Calculated properties

Task: estimate the rev-vdW-DF2 result for MoOCl* → MoCl* + O* on Mo(111) (remark: this method missed its lab check).
Answer: activation energy from the adsorbed reactant 0.78 eV

Task: estimate the r2SCAN+rVV10//rev-vdW-DF2 result for decomposition of adsorbed SiClN(CH<sub>3</sub>)<sub>2</sub> to adsorbed N(CH<sub>3</sub>)<sub>2</sub> and adsorbed SiCl on Ni/Si-terminated NiSi(111) (remark: the same calculation in rev-vdW-DF2 missed its lab check; the surface itself rearranges; the saddle has no imaginary mode on a rigid slab; the barrier may be too low, as DFT didn't follow the whole path).
Answer: activation energy from the adsorbed reactant 0.45 eV

Q: What does r2SCAN+rVV10//rev-vdW-DF2 give for the reaction CH2NH* → CHNH* + H* on Al/Rh-terminated RhAl(110) (remark: the same calculation in rev-vdW-DF2 missed its lab check)?
A: The activation energy from the adsorbed reactant is 0.22 eV and the apparent activation barrier, referenced to the gas-phase reactant is -1.31 eV.

Q: What does RPBE//rev-vdW-DF2 give for the elementary step CC(O)CHC(C)O* → CHC(C)O* + CCO* on Rh(211) at an O precoverage of 5.6 nm⁻² (surface cell area 1.07 nm²) (remark: the layer rearranges into a higher form than its reference, and a lower one may exist; the search may have missed a lower arrangement of the layer)?
A: The activation energy from the adsorbed reactant is 0.79 eV, the activation barrier for the back reaction starting from separately adsorbed products is 1.18 eV and the transition-state destabilisation relative to the clean surface, both energies referenced to the gas (positive = less stable) is 1.19 eV.

Q: What does r2SCAN+rVV10//rev-vdW-DF2 give for CH<sub>2</sub>C(CH<sub>2</sub>)CH<sub>2</sub>O_ads → TMM_ads + O_ads on the (10-15) face of Ru (tmm: trimethylenemethane) (remark: the same calculation in rev-vdW-DF2 missed its lab check)?
A: The activation energy from the adsorbed reactant is 0.89 eV.

Task: estimate the r2SCAN+rVV10//rev-vdW-DF2 result for the surface reaction SiCl<sub>3</sub>(ads) → SiCl<sub>2</sub>(ads) + Cl(ads) on C49-TiSi<sub>2</sub>(021) with Si termination (lattice parameters a < c < b) (remark: the same calculation in rev-vdW-DF2 missed its lab check).
Answer: activation energy from the adsorbed reactant 0.55 eV

Task: estimate the rev-vdW-DF2 result for the dissociation of adsorbed HCHO into adsorbed CH<sub>2</sub> and O on Mo/Si-terminated tetragonal MoSi<sub>2</sub>(110) (remark: this method missed its lab check).
Answer: activation energy from the adsorbed reactant 0.80 eV and apparent activation barrier, referenced to the gas-phase reactant -1.14 eV

Q: What does r2SCAN+rVV10//rev-vdW-DF2 give for HCO* -> CO* + H* on PtSi(011) with Si termination, in the b < a < c setting (remark: the same calculation in rev-vdW-DF2 missed its lab check)?
A: The activation energy from the adsorbed reactant is 0.85 eV.

Q: What does optB88-vdW//rev-vdW-DF2 give for the bond-breaking step HCOOH* → COOH* + H* on fluorine-precovered iridium (111), 11.6 F nm⁻² (surface cell area 1.03 nm²) (remark: the same calculation in rev-vdW-DF2 missed its lab check on clean surfaces' barriers)?
A: The activation energy from the adsorbed reactant is 0.90 eV, the activation barrier for the back reaction starting from separately adsorbed products is 1.08 eV and the transition-state destabilisation relative to the clean surface, both energies referenced to the gas (positive = less stable) is -0.84 eV.

Task: estimate the r2SCAN+rVV10//rev-vdW-DF2 result for the reaction CH3CH2CH2CH2* → CH3CH2CH2CH* + H* on Si-terminated Mo3Si(110) (remark: the same calculation in rev-vdW-DF2 missed its lab check).
Answer: activation energy from the adsorbed reactant 1.08 eV

Task: estimate the rev-vdW-DF2 result for the reaction Ni(Me-amd)* → Ni* + Me-amd* on Al/Ni-terminated NiAl(110) (Me-amd: N,N'-dimethylacetamidinate) (remark: this method missed its lab check; the saddle has no imaginary mode on a rigid slab).
Answer: activation energy from the adsorbed reactant 0.43 eV

Q: What does RPBE//rev-vdW-DF2 give for MoO(NH<sub>2</sub>)Cl* decomposition to MoO(NH<sub>2</sub>)* + Cl* over Mo/N-terminated β-Mo<sub>2</sub>N(001)?
A: The activation energy from the adsorbed reactant is 0.05 eV.

Task: estimate the rev-vdW-DF2 result for OCH(O)NCHO* → NCHO* + HCOO* on Cu(111) (remark: this method missed its lab check).
Answer: activation energy from the adsorbed reactant 0.49 eV

Task: estimate the RPBE//rev-vdW-DF2 result for the reaction CH2CC* → CHCC* + H* on Si-terminated IrSi(011) (axes b < a < c).
Answer: activation energy from the adsorbed reactant 1.56 eV

Task: estimate the RPBE//rev-vdW-DF2 result for the reaction Cu(dmap)2* → Cu(CH3N(CH3)CH2CH(CH2)O)(dmap)* + H* on Al-terminated θ-CuAl2(001) precovered with 3.8 CH3 per nm² (1.83 nm² cell, dmap: 1-dimethylamino-2-propoxide) (remark: the surface itself rearranges; the layer rearranges into a higher form than its reference, and a lower one may exist; the search may have missed a lower arrangement of the layer).
Answer: activation energy from the adsorbed reactant 1.61 eV and apparent activation barrier, referenced to the gas-phase reactant 0.12 eV

Task: estimate the RPBE//rev-vdW-DF2 result for decomposition of adsorbed Ti(NH<sub>2</sub>)Br to adsorbed TiBr and adsorbed NH<sub>2</sub> on N/Ti-terminated TiN(100) (remark: the top lies below the separated reactants or products).
Answer: activation energy from the adsorbed reactant 1.65 eV